| Compound | Symmetry | Case | Functional | Remark | Result |
|---|---|---|---|---|---|
| Hf2Ga | I4/mcm | dilute Cr solute | r2SCAN | it replaces Ga | enthalpy of dissolution per solute atom at saturation 0.68 eV; solute-induced volume change 0.1 Å³ per solute atom; solute magnetic moment 2.8 μB |
| AlTi2C MAX phase | P63/mmc | dilute Se solute | r2SCAN | it replaces Al | enthalpy of dissolution per solute atom at saturation 0.77 eV; solute-induced volume change -3.3 Å³ per solute atom |
| ordered W0.875Mo0.125 | Im-3m | dilute Cu solute | r2SCAN | it replaces W | enthalpy of dissolution per solute atom at saturation 1.46 eV; solute-induced volume change -3.1 Å³ per solute atom; E_bind of the solute with its most strongly bound neighboring vacancy 0.09 eV |
| rock-salt TiN | - | dilute Sb solute | r2SCAN | it replaces Ti | enthalpy of dissolution per solute atom at saturation 5.47 eV; solute-induced volume change 8.0 Å³ per solute atom |
| ThSi2-type YSi2 | I41/amd | dilute Au solute | r2SCAN | it replaces Si | enthalpy of dissolution per solute atom at saturation -0.64 eV; solute-induced volume change 2.2 Å³ per solute atom; E_bind of the solute with its most strongly bound neighboring vacancy -0.59 eV |
| CoSn | P6/mmm | dilute In solute | r2SCAN | it replaces Sn | enthalpy of dissolution per solute atom at saturation -0.23 eV; solute-induced volume change 1.0 Å³ per solute atom |
| Cu3Au-type Ni3Mn | - | dilute Ir solute | r2SCAN | it replaces Mn | enthalpy of dissolution per solute atom at saturation -0.19 eV; solute-induced volume change 3.0 Å³ per solute atom; solute magnetic moment 1.0 μB |
| 1T-VSe2 | P-3m1 | dilute Pd solute | r²SCAN+rVV10 | it replaces V | enthalpy of dissolution per solute atom at saturation 0.23 eV; solute-induced volume change 5.0 Å³ per solute atom |
| α-Ta2C | - | dilute Hf substitutional on Ta (Hf(Ta)) | r2SCAN | - | enthalpy of dissolution per solute atom at saturation 0.09 eV; solute-induced volume change 2.9 Å³ per solute atom |
| Nb3Te4 | P63/m | dilute Si solute | r²SCAN+rVV10 | it replaces Te | enthalpy of dissolution per solute atom at saturation 2.24 eV; solute-induced volume change -11.9 Å³ per solute atom |
| Ti7AlN8 | Fm-3m | dilute Sc solute | r2SCAN | it replaces Al | enthalpy of dissolution per solute atom at saturation -1.06 eV; solute-induced volume change 5.1 Å³ per solute atom |
| eta2-AlCu | - | dilute Au solute | r2SCAN | it replaces Cu | enthalpy of dissolution per solute atom at saturation 0.49 eV; solute-induced volume change 7.8 Å³ per solute atom |
| WC-type NbN | P-6m2 | dilute O solute on N's site | r2SCAN | - | enthalpy of dissolution per solute atom at saturation 0.48 eV; solute-induced volume change 0.5 Å³ per solute atom |
| Nb3B3C | Cmcm | dilute O substitutional on C (O(C)) | r2SCAN | - | enthalpy of dissolution per solute atom at saturation 1.04 eV; solute-induced volume change -0.8 Å³ per solute atom |
| CuPdZrSi2 | I-4m2 | dilute As solute | r2SCAN | it replaces Si | enthalpy of dissolution per solute atom at saturation 0.92 eV; solute-induced volume change 3.3 Å³ per solute atom |
| Ni20Ta3B6 | Fm-3m | dilute O substitutional on B (O(B)) | r2SCAN | - | enthalpy of dissolution per solute atom at saturation 4.10 eV; solute-induced volume change 2.9 Å³ per solute atom |